Calculated properties

porous organosilicate glass (SiCOH) with a CH3:Si ratio of 2:3 (Si$_{27}$C$_{18}$O$_{45}$H$_{54}$ model), one N2 molecule, site of lowest insertion energy in one supercell, nearest atom of the unperturbed glass 3.17 Å from its center, tightest contact N–H 2.91 Å, thermal motion neglected
functional: r2SCAN+rVV10
remark: the glass is a bond-switching model
harmonic wavenumber of the guest with the glass held still (highest mode): 2500 cm-1
harmonic wavenumber of the guest with the glass held still (2nd highest mode): 80 cm-1
harmonic wavenumber of the guest with the glass held still (3rd highest mode): 70 cm-1
harmonic wavenumber of the guest with the glass held still (4th highest mode): 60 cm-1
harmonic wavenumber of the guest with the glass held still (5th highest mode): 50 cm-1

OSG (SiCOH) with a Si-CH$_{2}$-Si to Si-O-Si ratio of 1:3 (Si$_{32}$C$_{16}$O$_{48}$H$_{32}$ cell), one Ne atom, saddle-point configuration, bottleneck ring of one model cell (9 Si, 3 C, 6 O), center-to-nearest-atom distance 1 Å in the undisturbed glass, minimum contact distance 2.08 Å (Ne···H)
functional: r2SCAN+rVV10
remark: the glass is a bond-switching model
harmonic wavenumber of the guest with the glass held still (highest mode): 200 cm-1
harmonic wavenumber of the guest with the glass held still (2nd highest mode): 150 cm-1

hydrogenated amorphous carbon (a-C:H) with 36% H (modelled as C96H54), one NH3 molecule, at one cell's bottleneck, in a ring of 17 C atoms, centred 1.54 Å from the nearest atom of the undisturbed glass, closest contact H to H 1.67 Å, at the transition state
functional: r2SCAN+rVV10
remark: the glass is a bond-switching model; for the intact gas, which may also react with the glass
harmonic wavenumber of the guest with the glass held still (7th highest mode): 620 cm-1
harmonic wavenumber of the guest with the glass held still (8th highest mode): 440 cm-1
harmonic wavenumber of the guest with the glass held still (9th highest mode): 340 cm-1
harmonic wavenumber of the guest with the glass held still (10th highest mode): 310 cm-1
harmonic wavenumber of the guest with the glass held still (11th highest mode): 260 cm-1

amorphous SiO2 of ordinary density, built by bond switching, one H2O molecule, at one cell's lowest site, centred 2.93 Å from the nearest atom of the undisturbed glass, closest contact H to O 2.04 Å, at rest
functional: r2SCAN+rVV10
remark: the glass is a bond-switching model
harmonic wavenumber of the guest with the glass held still (7th highest mode): 160 cm-1
harmonic wavenumber of the guest with the glass held still (8th highest mode): 130 cm-1
harmonic wavenumber of the guest with the glass held still (9th highest mode): 90 cm-1

amorphous SiOCN with 11% H (modelled as Si40O40N18C10H14), one NH3 molecule, at one cell's bottleneck, in a ring of 8 Si, 1 C, 2 N and 5 O atoms, centred 2.03 Å from the nearest atom of the undisturbed glass, closest contact H to H 2.07 Å, at the transition state
functional: r2SCAN+rVV10
remark: the glass is a bond-switching model
harmonic wavenumber of the guest with the glass held still (7th highest mode): 420 cm-1
harmonic wavenumber of the guest with the glass held still (8th highest mode): 310 cm-1
harmonic wavenumber of the guest with the glass held still (9th highest mode): 280 cm-1
harmonic wavenumber of the guest with the glass held still (10th highest mode): 260 cm-1
harmonic wavenumber of the guest with the glass held still (11th highest mode): 230 cm-1

BPSG oxide with atomic ratios B/Si = 3/14 and P/Si = 2/14 (simulation cell Si$_{28}$B$_{6}$P$_{4}$O$_{75}$), one NH3 molecule, TS at the diffusion bottleneck of one supercell, ring containing 7 Si, 1 B, 1 P and 9 O, centred 2.09 Å from the nearest atom of the undistorted network, closest approach H···O 2.24 Å
functional: r2SCAN+rVV10
remark: the glass is a bond-switching model; a lower path may be missing
harmonic wavenumber of the guest with the glass held still (highest mode): 3620 cm-1
harmonic wavenumber of the guest with the glass held still (2nd highest mode): 3590 cm-1
harmonic wavenumber of the guest with the glass held still (3rd highest mode): 3470 cm-1
harmonic wavenumber of the guest with the glass held still (4th highest mode): 1640 cm-1
harmonic wavenumber of the guest with the glass held still (5th highest mode): 1630 cm-1
harmonic wavenumber of the guest with the glass held still (6th highest mode): 1020 cm-1

a-Si:H with 10 at.% H (H$_{12}$Si$_{108}$ model), one NO molecule, site of lowest insertion energy in one supercell, nearest atom of the unperturbed glass 2.22 Å from its center, tightest contact N–H 2.40 Å, thermal motion neglected
functional: r2SCAN+rVV10
remark: a learned potential made the glass; the search can miss sites where the gas takes an electron or reacts; for the intact gas, which may also react with the glass
harmonic wavenumber of the guest with the glass held still (highest mode): 1850 cm-1
harmonic wavenumber of the guest with the glass held still (2nd highest mode): 230 cm-1
harmonic wavenumber of the guest with the glass held still (3rd highest mode): 160 cm-1
harmonic wavenumber of the guest with the glass held still (4th highest mode): 150 cm-1
harmonic wavenumber of the guest with the glass held still (5th highest mode): 80 cm-1
harmonic wavenumber of the guest with the glass held still (6th highest mode): 50 cm-1

SiN:H (amorphous, H content 20 at.%, model Si$_{44}$N$_{62}$H$_{26}$), one NH3 molecule, site of lowest insertion energy in one supercell, nearest atom of the unperturbed glass 1.89 Å from its center, tightest contact H–N 1.78 Å, thermal motion neglected
functional: r2SCAN+rVV10
remark: the glass is a bond-switching model; for the intact gas, which may also react with the glass
harmonic wavenumber of the guest with the glass held still (7th highest mode): 940 cm-1
harmonic wavenumber of the guest with the glass held still (8th highest mode): 830 cm-1
harmonic wavenumber of the guest with the glass held still (9th highest mode): 510 cm-1
harmonic wavenumber of the guest with the glass held still (10th highest mode): 450 cm-1
harmonic wavenumber of the guest with the glass held still (11th highest mode): 410 cm-1
harmonic wavenumber of the guest with the glass held still (12th highest mode): 270 cm-1